First-principles data

Ge(OH) + F⁻ channel of DEA to gaseous GeF(OH)
functional: PBE0-D3(BJ)//ωB97X-D3(BJ)
remark: not checked against measurements
thermodynamic threshold (T = 0 K): 2.31 eV

the gas-phase dissociative ionization e⁻ + Si(iBu)Cl3 → Si(iBu)Cl2⁺ + Cl + 2 e⁻
functional: B2GP-PLYP-D3(BJ)//ωB97X-D3(BJ)
remark: not checked against measurements
thermodynamic threshold (T = 0 K): 11.61 eV

InGaZnO4 in the amorphous phase, In atom (bonded to 6 O; to 7 O without the defect; 3.65 Å from the defect) at interstitial H (charge -1; as a hydroxyl; nearest metals Zn at 2.3 Å, Ga at 2.4 Å, Zn at 2.6 Å, Ga at 2.7 Å and Zn at 2.7 Å)
functional: LAK on r2SCAN geometries
remark: such values missed their lab check, which had only other elements; a learned potential made the glass; the structure isn't a minimum in HSE06; it may ionize in a larger cell; metals trap two of the electrons, and in HSE06 such forms are almost never as stable as charge +1; includes a lasting rearrangement of the glass
¹¹⁵In C_Q: 250 MHz

vacuum-separated ZrO2 (010) slab containing 8 cation planes and constructed from the non-centrosymmetric orthorhombic structure (space group Pca2_1), in-plane variable-cell relaxation, area A taken as cut, bare surfaces, polar axis ∥ [001]
functional: one-shot HSE06 on r2SCAN+rVV10 orbitals and geometries
remark: not checked against measurements; the k-mesh can miss a band edge
ionization energy averaged over both surfaces: 8.17 eV
mean electron affinity of the two faces: 2.91 eV
calculated band gap (counting any surface states): 5.2 eV

ytterbium-doped AlN, hexagonal BN-like polymorph with planarity enforced, 4.17% cation-site doping, zero stress, one Al46Yb2N48 special quasirandom structure (SQS)
functional: r2SCAN+rVV10
effective coordination number of Al: 4.6
mean bond distance of Al to its bonded neighbours: 1.950 Å
effective coordination number of Yb: 4.9
mean bond distance of Yb to its bonded neighbours: 2.156 Å
effective coordination number of N: 4.6
mean bond distance of N to its bonded neighbours: 1.955 Å

amorphous Si3N4 with 4.3 NH2 and 4.3 NH per 100 Å² of surface, reaction N-H* + Si(nPr)(OMe)3 → N-Si(nPr)(OMe)2* + MeOH (Si(nPr)(OMe)3 = trimethoxy(propyl)silane), in-plane cell area 1.16 nm²
functional: r2SCAN+rVV10
remark: this method missed its lab check on barriers; its edge-sharing tetrahedra may be unusually reactive; one patch of a glass that a learned potential made; the slab has a lower form
energy barrier with respect to the adsorbed state: 1.37 eV
transition-state level, with the zero of energy at the separated reactants: 0.45 eV

initially bare Al(110), after adsorbing 17.8 O per nm², removal of one surface atom as Al(g), 0.90 nm² cell
functional: RPBE//r2SCAN+rVV10
remark: not checked against measurements; a rebuilt layer, which a real surface needn't reach; an upper bound
lowest removal energy found among the sites, with any ligands supplied by the surface: 3.42 eV

amorphous SiO2 with one OH group to six Si (modelled as Si36O75H6), one N2 molecule, at one cell's lowest site, centred 3.21 Å from the nearest atom of the undisturbed glass, closest contact N to O 3.01 Å, at rest
functional: r2SCAN+rVV10
remark: the glass is a bond-switching model
harmonic wavenumber ν̃ of the highest-frequency guest mode in a rigid glass matrix: 2500 1/cm
2nd highest guest harmonic frequency in the frozen-host approximation: 130 1/cm
3rd highest harmonic frequency from the guest-only partial Hessian: 100 1/cm
harmonic vibrational frequency of the guest's 4th highest mode with the glass atoms frozen: 70 1/cm
harmonic vibrational frequency of the guest's 5th highest mode with the glass atoms frozen: 60 1/cm
harmonic vibrational frequency of the guest's 6th highest mode with the glass atoms frozen: 40 1/cm

amorphous SiO2 with 4.1×10¹⁴ OH/cm², reaction O-H* + HfCpCl3 → O-Hf(C5H5)Cl2* + HCl (HfCpCl3 = trichloro(cyclopentadienyl)hafnium), supercell area 1.45 nm², p_gas = 10 Pa
functional: transition-state theory on ωB97M-V//r2SCAN+rVV10
remark: r2SCAN+rVV10 missed its lab check on sticking probabilities; a lower path may exist; one patch of a glass that a learned potential made; the slab has a lower form
Arrhenius activation energy for reaction from the adsorbed state (250 °C): 0.80 eV
base-10 logarithm of the unimolecular rate constant from the adsorbed state in s⁻¹ at 250 °C: 5.0
log10 k_r (reverse reaction, k_r in s⁻¹) at 250 °C: 7.0
base-10 logarithm of the reactive sticking coefficient, 250 °C: -2.8

gas-phase reaction SbOCl⁻ → SbO + Cl⁻
functional: ωB97M-V//ωB97X-D3(BJ)
remark: not checked against measurements
dissociation energy D_0: 1.78 eV

hafnium silicide (Hf2Si) (No. 140), stoichiometric composition
functional: RPBE + transition-state theory with r2SCAN vibrations
remark: the same calculation in r2SCAN missed its lab check on diffusion in compounds; a lower path may exist
local Arrhenius slope −k_B ∂ln D/∂(1/T) at 300 °C for net-transport, non-tracer D of Si along c: 3.99 eV
log₁₀ of the c-axis Si diffusivity for net mass transport (not the tracer diffusivity) in cm²/s at 100 °C: -53.9
log₁₀ of the c-axis Si diffusivity for net mass transport (not the tracer diffusivity) in cm²/s at 300 °C: -35.1
log₁₀ of the c-axis Si diffusivity for net mass transport (not the tracer diffusivity) in cm²/s at 400 °C: -29.9

monoclinic HfO2, P incorporated on the Hf sublattice, spin magnetic moments of 1 and 0 μB in charge states 0 and -1, respectively
functional: HISS
remark: one charge is never the lowest (negative U)
configuration coordinate displacement ΔQ for the 0/-1 transition: 2.19 amu^½ Å
peak atomic displacement for the 0/-1 charge-state pair: 0.14 Å

isolated Cs⁰–Lu⁰ atom pair, lowest state found, impact parameter b = 0, vs. E_cm
functional: scalar-relativistic CCSD(T)
remark: not checked against measurements
r_min at 1 eV: 2.664 Å
r_min at 10 eV: 1.970 Å
r_min at 30 eV: 1.632 Å
r_min at 100 eV: 1.288 Å
r_min at 300 eV: 1.005 Å
r_min at 1000 eV: 0.746 Å

Si-doped Σ3 (111)[1-10] symmetric tilt grain boundary of fcc Rh, substitutional solute on the Rh sublattice at the boundary plane, 0.75 nm²/solute
functional: DFT-r2SCAN
remark: this method missed its lab check
ΔE_seg (bulk Rh substitutional reference, negative = exothermic segregation): -0.05 eV

Al-doped rutile TiO2 with 1 Al replacing Ti and 1 interstitial H per 8 formula units, lowest-energy configuration found, (101) film coherently strained to MoO2, space group P1
functional: HSE06 on r2SCAN+rVV10 geometries
remark: not checked against measurements; for one orientation of the dopants
calculated band gap: 3.9 eV

N at the coherent interface of Ir(111) with Ru(0001), one solute atom per 0.77 nm², matched at 1:1 surface cells, rotated by 0°, Ru strained by 0.5% and 0.5%
functional: RPBE
remark: the same calculation in r2SCAN missed its lab check; an idealized interface, with no sites tried inside the Ru; the conductor would break within itself first
Rice-Wang strengthening energy per solute atom (positive = strengthening, negative = embrittling), solute remaining on the Ru surface: -3.27 eV

dissociation of MoO(NH)Cl3* into MoOCl3* and NH* on Mo/N-terminated β-Mo2N(001)
functional: RPBE//rev-vdW-DF2
E_TS − E_IS, with the adsorbed reactant as initial state: 1.04 eV

bare Ru(0001) slab, bis(ethylcyclopentadienyl)ruthenium adsorbed on a full inhibitor layer of pivalic acid (bound by tBuCOOH → C5H9O2* + ½ H2; 3.8 per nm²), in-plane cell area 1.57 nm²
functional: transition-state theory on optB88-vdW//r2SCAN+rVV10
remark: not checked against measurements; with estimated vibrations
Arrhenius activation energy of molecular desorption at 250 °C: 0.74 eV
log10 of the first-order rate constant for molecular desorption in s⁻¹ at 150 °C: 9.4
log10 of the first-order rate constant for molecular desorption in s⁻¹ at 250 °C: 11.1
log10 of the first-order rate constant for molecular desorption in s⁻¹ at 350 °C: 12.2

gaseous MoBr2⁻, sextet, anion of: molybdenum dibromide
functional: ωB97X-D3(BJ)
mode 1 harmonic frequency (4 modes sorted low to high): 51 1/cm
mode 2 harmonic frequency (4 modes sorted low to high): 52 1/cm
mode 3 harmonic frequency (4 modes sorted low to high): 173 1/cm
mode 4 harmonic frequency (4 modes sorted low to high): 254 1/cm

gaseous BCl(OH2)⁻, doublet, anion of: aquachloroboron
functional: ωB97X-D3(BJ)
remark: the ion is at best metastable
B partial atomic charge (Hirshfeld): -0.47 e
Cl partial atomic charge (Hirshfeld): -0.32 e
Hirshfeld charge on the aqua ligand: -0.21 e
Hirshfeld atomic spin population of boron: 0.78
Hirshfeld atomic spin population of chlorine: 0.14
Hirshfeld spin population on the aqua ligand: 0.08

RuAl(110) (clean surface), C atom (bonded to 3 H and N; C-N 1.47 Å; one of 6 alike) of intact adsorbed Ti(NMe2)4, areal coverage of 1.00 per square nanometer
functional: PBEsol ΔSCF on r2SCAN+rVV10 geometries
remark: not checked against measurements
ΔE_B(C 1s) vs. gas-phase Ti[N(CH3)2]4 (C bonded to 3 H and N) after adding Φ of the adsorbate-free surface to the Fermi-referenced E_B: -0.70 eV

gas-phase silylation Cu(acac)2 + SiH4 → Cu(SiH3)(acac) + Hacac, Hacac: acetylacetone (enol), acac: acetylacetonate
functional: ωB97X-D3(BJ)
change in entropy from reactants to products at 298 K and 1 bar: 64.5 J/(mol K)
zero-point energy correction to the reaction enthalpy: 7.2 kJ mol⁻¹

Cu(111) at a terrace loading of 1.1 Cl/nm², etch step *Cu + *Cl → CuCl(g) (the Cu is an adatom, and takes Cl from the terrace), 0.88 nm² slab cell
functional: r2SCAN+rVV10
remark: not checked against measurements; a higher saddle may lie on the way
activation energy E_a: 0.14 eV
E_a,rev (from the adsorbed products): 0.20 eV
overall energy barrier, desorption included (largest energy rise from any state to any later state): 2.91 eV

B-Ta2O5, K in an interstitial position
functional: DD-RSH-CAM
remark: this charge state isn't settled
K–O nearest-neighbour bond length for charge +1: 2.23 Å
K–O nearest-neighbour bond length for charge 0: 2.23 Å
K–O nearest-neighbour bond length for charge -1: 2.24 Å